Computed values

According to r2SCAN, Li$_{5}$AlSi$_{2}$O$_{8}$ [C2] has an atomic volume of 10.1 Å³ per atom.

According to r2SCAN, Mg$_{14}$AlSb [P$\bar{6}$m2] has an atomic volume of 22.1 Å³ per atom.

According to r2SCAN, Sr$_{3}$Ru$_{4}$Ge$_{4}$ [I$\bar{4}$3m] has an atomic volume of 20.8 Å³ per atom.

According to r2SCAN, Yb$_{5}$Si$_{3}$ [P6$_{3}$/mcm] has an atomic volume of 25.2 Å³ per atom.